DFT results

## gas-phase dissociation InCl3(py) → InCl2(py) + Cl, py: pyridine
r2SCAN-D4//ωB97X-D3(BJ) results
remark: not checked against measurements
0 K bond dissociation energy: 3.95 eV

## reaction VOCl(g) → VO(g) + Cl(g)
B2GP-PLYP-D3(BJ)//ωB97X-D3(BJ) results
remark: not checked against measurements
0 K bond dissociation energy: 4.43 eV

## gas-phase dissociation RhCp → Rh + Cp
r2SCAN-D4//ωB97X-D3(BJ) results
remark: not checked against measurements; a ground state's spin is unsure; an atom's spin-orbit lowering may be too small
0 K bond dissociation energy: 3.12 eV

## reaction RuO2I(g) → RuO2(g) + I(g)
B2GP-PLYP-D3(BJ)//ωB97X-D3(BJ) results
remark: not checked against measurements
0 K bond dissociation energy: 2.52 eV

## gas-phase dissociation AlH2(OMe) → AlH2 + OCH3
ωB97M-V//ωB97X-D3(BJ) results
remark: not checked against measurements
0 K bond dissociation energy: 4.96 eV

## reaction PH2(CF3)(g) → PH(CF3)(g) + H(g)
r2SCAN-D4//ωB97X-D3(BJ) results
remark: not checked against measurements
0 K bond dissociation energy: 3.36 eV

## gas-phase dissociation SiH3(iBu) → SiH2(iBu) + H
r2SCAN-D4//ωB97X-D3(BJ) results
remark: not checked against measurements
0 K bond dissociation energy: 3.72 eV

## reaction IrHCl2(g) → IrCl2(g) + H(g)
PBE0-D3(BJ)//ωB97X-D3(BJ) results
remark: not checked against measurements
0 K bond dissociation energy: 2.70 eV

## reaction SiHBr2I(g) → SiHBrI(g) + Br(g)
CCSD(T)//ωB97X-D3(BJ) results
remark: not checked against measurements
0 K bond dissociation energy: 3.78 eV

## reaction RhOI(g) → RhI(g) + O(g)
CCSD(T)//ωB97X-D3(BJ) results
remark: not checked against measurements; some of this molecule's thresholds have a large triples correction
0 K bond dissociation energy: 3.86 eV

## gas-phase dissociation Hmmp → (CH3)2COH + CH2OMe, parent molecule: 1-methoxy-2-methyl-2-propanol
B2GP-PLYP-D3(BJ)//ωB97X-D3(BJ) results
remark: not checked against measurements
0 K bond dissociation energy: 3.43 eV

## reaction GeOCl(g) → GeO(g) + Cl(g)
ωB97M-V//ωB97X-D3(BJ) results
remark: not checked against measurements
0 K bond dissociation energy: 1.38 eV